r2SCAN+DMFT at 600 K with no U on the anions, paramagnetic gives orthorhombic VCaO3 (remark: as a metal, which may be false) a lowest plasmon energy ħω_p from DMFT (highest-conductivity or averaged polarization) of 1.47 eV.
r2SCAN+DMFT at 600 K with no U on the anions, paramagnetic gives WInO4 (space group P2/c) (double counting: following, bands: r2scan, kelvin: 600, wavelength: 633) a lowest plasmon energy ħω_p from DMFT (highest-conductivity or averaged polarization) of 1.81 eV.
r2SCAN+DMFT at 600 K with no U on the anions, paramagnetic predicts that RuNaO4 (space group I4_1/a) (double counting: following, bands: r2scan, kelvin: 600, wavelength: 633) has a lowest plasmon energy ħω_p from DMFT (highest-conductivity or averaged polarization) of 0.93 eV.